DFT results

silicon-I, Co<sub>Si</sub> center, charge -2, spin 3/2, about Td symmetry, nucleus: Si with 4 Si at 2.35 to 2.36 Å, 3.84 Å from the atom with the most spin, mean of 12 alike by PBEsol on HSE06 geometries (remark: sensitive to the k-mesh; rough, as it's sensitive to the k-mesh; the isotropic part lacks core polarization) => ²⁹Si isotropic hyperfine coupling constant -3.43 MHz, ²⁹Si dipolar hyperfine coupling T (A∥ = a<sub>iso</sub> + 2T) -0.63 MHz
TiAl<sub>3</sub> (titanium trialuminide) (I4/mmm), C<sub>i</sub> center, energetically preferred site, surrounded by 4 Al and 2 Ti, C chemical potential from diamond by r2SCAN (remark: not checked against measurements) => dissolution energy neglecting zero-point vibrations 0.36 eV
diamond (carbon), Li<sub>i</sub> center, using elemental reference phases for the atomic chemical potentials by HSE06 (remark: a lower state may be missing; not checked against measurements) => E<sub>form</sub> (E<sub>F</sub> at midgap) 6.53 eV, defect charge state q (E<sub>F</sub> at midgap) 1 e, energy of formation for net charge +1 with the electron chemical potential at the VBM 3.88 eV, energy of formation for net charge 0 with the electron chemical potential at the VBM 8.62 eV
single Ag atom on freestanding 1T-ZrS<sub>2</sub> monolayer with two S vacancies at nearest sites on opposite faces by rev-vdW-DF2 on r2SCAN+rVV10 geometries (remark: the same calculation in r2SCAN+rVV10 missed its lab check; the empty opening is metastable) => binding energy at the most stable site, relative to the free atom (positive = bound) 2.76 eV, energy of the transition state for crossing the sheet, with the free atom as zero -1.47 eV, most favorable site energy, adatom on the perfect sheet as reference -1.28 eV, energy at the through-sheet saddle point with respect to an adatom on the defect-free sheet 0.02 eV
AlSb (F-43m), Frank partial of vacancy type, Burgers vector 1/3⟨111⟩, line along ⟨110⟩, fault plane (111), lowest core structure found, dipole array with cores 18 Å apart by r2SCAN (remark: not checked against measurements) => smallest Al-Sb bond distance at the Al core 2.61 angstrom, length of the most extended aluminum–antimony bond at the aluminum core 2.80 angstrom, d<sub>min</sub>(Al-Al) at the Al core 2.57 angstrom, longest Al–Al bond length in the Al dislocation core 2.63 angstrom
amorphous mixed oxide of indium, gallium and zinc in the atomic proportions 4:1:1, In atom (bonded to 6 O at 2.07 to 2.55 Å), defect-free, melt-quenched sample 4 by r2SCAN with semicore states (remark: such values missed their lab check, which had only other elements; a learned potential made the glass) => ¹¹⁵In nuclear quadrupole coupling constant (C_Q) -197 MHz
gas-phase abstraction reaction of TiI4 with CH3 to give TiI3 and CH3I by r2SCAN-D4//ωB97X-D3(BJ) (remark: the same calculation in ωB97M-V missed its lab check on activation energies) => enthalpy of activation at 298 K (doublet pathway, from separated reactants) 37.7 kJ mol⁻¹
vacant O site near the boundary between non-crystalline Hf<sub>0.5</sub>Zr<sub>0.5</sub>O<sub>2</sub> and non-crystalline SiO<sub>2</sub>, 5.6 Å from interface 1 in a-Hf<sub>0.5</sub>Zr<sub>0.5</sub>O<sub>2</sub>, coordinated by 3 Zr by r2SCAN (remark: one site in one model; the glass itself may hold the carrier; the same calculation in HSE06 missed its lab check) => trap energy E<sub>T</sub> − E<sub>V</sub> for the +1/0 transition, with respect to the a-Hf<sub>0.5</sub>Zr<sub>0.5</sub>O<sub>2</sub> valence band 3.62 eV
low-density amorphous InGaZnO<sub>4</sub> (5.24 g/cm³), O atom (bonded to 1 In and 2 Ga; 3.22 Å from the defect) at an O vacancy (charge 0; the missing O was bonded to 1 Ga and 3 Zn; nearest metals Ga at 1.6 Å, Zn at 1.7 Å, Zn at 2.5 Å, Zn at 2.6 Å and Zn at 3.7 Å) by LAK on r2SCAN geometries (remark: such values missed their lab check; a learned potential made the glass) => ¹⁷O quadrupole coupling C_Q (eQV_zz/h) 4.80 MHz
Ag (Fm-3m), Rh on Ag's site, 108-site supercell by r2SCAN => partial charge on rhodium from Bader analysis -0.24 e, closest Rh-Ag contact 2.87 angstrom, distance of the rhodium atom from its nominal lattice position 0.00 angstrom, Rh coordination number (CN) 12, relaxation volume ΔV<sub>rel</sub> -5.0 Å3, hydrostatic component of the elastic dipole, Tr(P)/3 -3.2 eV
bare (110) face of RuAl, Cl atom (bonded to Al and 2 Ru of the surface) of reacted SiHCl3 (split into Cl2Si (on Ru), H (on Ru) and Cl (on Al and Ru)), at a coverage of 1.00/nm² by r2SCAN on r2SCAN+rVV10 geometries (remark: other products may be lower) => Bader atomic charge q(Cl) in the electronic ground state -0.60 e, final-state Bader charge of Cl, including the core-hole charge -0.10 e, extra electrons in the adsorbate's Bader volumes with the core hole relative to the ground state (overestimate of charge transfer) 0.57
clean (0001) facet of Ru, reaction Ta(NMe2)5 → C10H29N5Ta* + H* (by C-H scission; Ta(NMe2)5 = pentakis(dimethylamido)tantalum) at a full inhibitor layer of (dimethylamino)trimethylsilane (bound by SiMe3(NMe2) → SiC5H14N* + ½ H2; 1.9 per nm²), 1.57 nm² surface unit cell by r2SCAN+rVV10 (remark: an unconfirmed saddle; the inhibitors move aside, over an unknown barrier) => C–H distance of the forming or breaking bond in the activated complex 1.72 angstrom, H–Ru distance of the forming or breaking bond in the activated complex 1.80 angstrom, C–Ru distance of the forming or breaking bond in the activated complex 2.49 angstrom
3C-SiC (F-43m), Hf on C's site by r2SCAN with HSE06 band edges (remark: spin-orbit coupling matters here, and is left out; less sure for a partly filled d or f shell; a charge may not be stable) => (2+/+) level relative to the valence band maximum 1.65 eV, (2+/+) level's depth below the conduction band minimum 0.58 eV, (+/0) level relative to the valence band maximum 1.82 eV, (+/0) level's depth below the conduction band minimum 0.41 eV
an isolated pair of neutral Cl and Bi atoms, lowest electronic state found, relative to the separate atoms by scalar-relativistic CCSD(T) (remark: not checked against measurements; lacks spin-orbit coupling, which matters here) => interatomic potential at 1 Å 178.0 eV, interatomic potential at 1.1 Å 119.5 eV, interatomic potential at 1.2 Å 80.85 eV, interatomic potential at 1.3 Å 54.39 eV, interatomic potential at 1.4 Å 35.99 eV, interatomic potential at 1.5 Å 23.16 eV
HCOOH on bare alpha-Al<sub>2</sub>O<sub>3</sub>(0001), coverage 0.73 per nm², reacted: split into CHO2 (on Al) and H (on O), 1 O-H bond opened by rev-vdW-DF2//r2SCAN+rVV10 (remark: other products may be lower) => reactive adsorption energy relative to the gas-phase molecule (negative = exothermic) -2.20 eV
N solutes at the coherent Σ3 (112) twin, tilt axis [1-10], in bcc Mo, interstitial solute, N/A = 1.37 nm⁻² by r2SCAN + Landauer transport (remark: this method missed its lab check on pure metals' clean boundaries; may not be converged) => solute-induced increase in specific grain boundary resistance 0.074 fΩ m², specific resistance (resistance × area) 0.728 fΩ m², average electron reflection coefficient 46.6 %, G/A (Landauer) 0.6405 ×10¹⁵ S/m²
splitting of a free C<sub>3</sub>F<sub>6</sub> molecule into neutral CF<sub>3</sub>CCF<sub>2</sub> and F fragments, parent molecule: hexafluoropropene by ωB97M-V//ωB97X-D3(BJ) (remark: not checked against measurements) => bond dissociation energy at 0 K 5.17 eV
gaseous CF3CH2I, name: 1,1,1-trifluoro-2-iodoethane by binary-encounter-Bethe (BEB) theory on Hartree-Fock orbitals with an ωB97M-V threshold (remark: not checked against measurements) => maximum total electron-impact ionization cross section 11.1 Å², electron energy E<sub>max</sub> at peak ionization cross section 82 eV
OH-terminated amorphous SiO<sub>2</sub> (4.1 OH nm⁻²), reaction O-H* + Ru(EtCp)(dmpd) → O-Ru(EtCp)* + Hdmpd (Ru(EtCp)(dmpd) = (2,4-dimethylpentadienyl)(ethylcyclopentadienyl)ruthenium) at a full inhibitor layer of trimethoxy(propyl)silane (bound by Si(nPr)(OMe)3 + H* → SiC5H13O2* + CH4O; 2.8 per nm²), less one molecule per cell,, 1.45 nm² supercell, gas pressure 10 Pa by transition-state theory on r2SCAN+rVV10 (remark: not checked against measurements; one patch of a glass that a learned potential made; the slab has a lower form; with estimated vibrations) => Arrhenius E<sub>a</sub> of the reaction from the adsorbed state at 250 °C 1.04 eV, log10 of the prefactor of the reaction from the adsorbed state in s⁻¹ at 250 °C 12.6, log10 of the forward rate constant from the adsorbed state (s⁻¹) at 250 °C 2.6, log10 k<sub>r</sub> (reverse reaction, k<sub>r</sub> in s⁻¹) at 250 °C 11.3, Arrhenius activation energy of the gaseous product's desorption step, 250 °C 1.31 eV, log10 of the prefactor of desorption of the gaseous product in s⁻¹ at 250 °C 19.6
gaseous WBr4, name: tungsten tetrabromide by B2GP-PLYP-D3(BJ)//ωB97X-D3(BJ) (remark: the singlet is spin-contaminated, so the true gap is probably about twice this) => E(singlet) − E(triplet) 0.32 eV
Sc<sub>3</sub>P<sub>2</sub> (Pnma), r²SCAN geometry, b < a < c setting by r2SCAN => mean Fermi velocity v<sub>F</sub> 2.42 ×10⁵ m/s
initially bare Al(111), after adsorbing 4.8 H per nm², removal of one surface atom as AlH(g), 0.83 nm² cell by rev-vdW-DF2//r2SCAN+rVV10 (remark: not checked against measurements; a rebuilt layer, which a real surface needn't reach; an upper bound) => ΔE<sub>removal</sub> at the most favorable site found, with any ligands drawn from the surface 3.03 eV
non-crystalline Ga<sub>2</sub>O<sub>3</sub>, Ga atom (neighbours O at 1.84, 1.85, 1.86 and 1.87 Å; nearest metal Ga at 2.93 Å; 2.75 Å from the defect) at interstitial H (charge 0; as H on metal; nearest metals Ga at 1.8 Å, Ga at 2.3 Å, Ga at 2.7 Å, Ga at 3.0 Å and Ga at 3.0 Å) by LAK on r2SCAN geometries (remark: a learned potential made the glass; the isotropic part lacks core polarization; this form is never the stable one in HSE06) => ⁶⁹Ga Fermi-contact hyperfine constant -64.2 MHz, smallest-magnitude principal value of the ⁶⁹Ga hyperfine tensor -59.7 MHz, ⁶⁹Ga hyperfine tensor eigenvalue of second-largest magnitude -64.3 MHz, ⁶⁹Ga hyperfine coupling A<sub>zz</sub> (largest-magnitude principal value) -68.6 MHz
Pca2_1 HfO<sub>2</sub> (101) slab in vacuum (8 cation layers), c is the polar axis, O adatoms bound as peroxide, 3 per 36 Å² on each surface by one-shot HSE06 on r2SCAN+rVV10 orbitals and geometries (remark: not checked against measurements; it may have no barrier to the lower form; only metastable; the k-mesh can miss a band edge) => E<sub>vac</sub> − E<sub>CBM</sub>(bulk) at the positive polar face 1.15 eV, bulk-referenced electron affinity (negative polarization face) 4.02 eV
gas-phase silylation Ni(CH2CHCH2)Cp + Si2H6 → Ni(SiH3)Cp + SiH3CH2CHCH2 by r2SCAN-D4//ωB97X-D3(BJ) (remark: not checked against measurements; the saddle lies below the separated products) => Δ‡H at 298 K (singlet PES, referenced to separated reactants) 52.3 kJ mol⁻¹
gaseous SnH2(PMe3) by PBE0-D3(BJ) => d(Sn-H), centre to ligand 1.783 angstrom, d(Sn-P), centre to ligand 2.616 angstrom, central Sn atomic charge from intrinsic atomic orbitals -0.06 e, QTAIM charge on the central Sn 0.66 e
BN (F-43m), coherent twin boundary on (111), a rotation twin by r2SCAN with an RPA correction (remark: not checked against measurements) => fault energy per unit area 99.1 mJ/m²
the gas-phase dissociative electron attachment e⁻ + AlH(AsH3) → Al(AsH3)⁻ + H by PBE0-D3(BJ)//ωB97X-D3(BJ) (remark: not checked against measurements; the neutral has a lower form) => thermochemical threshold at 0 K 2.19 eV
protolysis reaction MoCl4(g) + (CH3)2NNH2(g) → Mo(CH3N(CH3)NH)Cl3(g) + HCl(g) by ωB97X-D3(BJ) => r(Mo–N) for the bond formed in the first product 1.91 angstrom, Mayer bond order of the new Mo-N bond in the first product 1.40, Hirshfeld atomic charge of molybdenum in product 1 0.59 e, new H–Cl bond length in the second product 1.28 angstrom, Mayer bond index for the H-Cl bond formed in the second product 0.99
Cu (copper) (Fm-3m), substitutional Hf on the Cu site at the 1/2⟨110⟩ edge dislocation, 1/2⟨110⟩(111) slip system, dislocation line along ⟨112⟩, one defect every 8.7 Å along the dislocation by r2SCAN on PBEsol geometries (remark: this method missed its lab check) => segregation energy to the dislocation, sign chosen so that positive means attraction 0.53 eV
polar orthorhombic (Pca21) ZrO2, clamped to the polar phase's (111) plane at +2% biaxial strain, in its own lowest orientation by r2SCAN (remark: not checked against measurements) => min(a<sub>pc</sub>, b<sub>pc</sub>, c<sub>pc</sub>) 5.112 angstrom, intermediate edge length of the pseudocubic cell 5.128 angstrom, largest pseudocubic lattice parameter 5.337 angstrom
Na2Au (I4/mcm), r2SCAN structure by r2SCAN + Boltzmann transport with a constant mean free path (remark: this method missed its lab check; the bands' parts of the mean Hall coefficient nearly cancel, so unequal scattering could change even its sign; so anisotropic that a polycrystal's value can lie far from the mean) => 295 K Hall concentration (unsigned, from the mean Hall coefficient) 3.69 ×10²² cm⁻³, Hall mobility at 295 K divided by the mean free path in nm 1.08 cm² V⁻¹ s⁻¹